- MoPt2, (001) film, about 12 Å thick, with Ag for the outermost Pt: PBEsol vacuum work function 4.73 eV
- SnPbSi3Ge5 (space group Cm): LDA V/N 23.3 Å³/atom
- scandium orthoniobate (space group Cmc2_1): PBE (remark: doubtful) CBM effective mass 1.55 m_e
- Mo3ReS5Se3 (space group Pm), As_{Se} (site 2 of 3), 1 in 6: PBE+D3(BJ) substitution energy E_sub 0.17 eV
- hcp Ag (space group P63/mmc), neutral Ag vacancy, 36-atom cell, from the pure elements: MACE-MPA-0 (machine-learned potential) formation energy E_f 0.77 eV [measured: Ag (fcc, Fm-3m): vacancy formation energy 1.1 eV]
- ilmenite-type LiTaO3 (space group R-3): PBEsol (remark: doubtful: it includes the strain energy of another functional's geometry) formation energy -2.80 eV per atom [measured: LiTaO3 (hexagonal, R3c): formation enthalpy -1419.2 kJ/mol (298 K)]
- Ga2Al3Sb5 (space group Cm), (11-20) surface, 4.3 Å film: PBEsol electron affinity (EA) 3.78 eV
- rock-salt scandium(III) nitride, (001) surface, 11.2 Å film: PBEsol average nearest-neighbor distance 2.186 Å, separation of the film's two opposite outermost atomic planes 8.834 Å, shortest nearest-neighbor distance 2.164 Å
- Al3GaAs4 (space group Pm-3m): GFN1-xTB (tight binding) V/N 17.2 Å³/atom
- ZrHf3O8 (space group C222): r²SCAN calculated band-gap energy 4.79 eV
- Ti3V2Ge3 (space group P63/mcm), W substituting for V, 1 in 8: PBE lattice parameter a 7.478 Å, unit cell dimension c 5.075 Å, average bond length at the dopant site (8 nearest neighbors) 2.642 Å, relative variation of the volume per atom 0.745 %
- LaPt2Si2 (space group P4/nmm): PBE density of electronic states g(E) within roughly 0.2 eV on either side of the Fermi level 0.523 states/eV per atom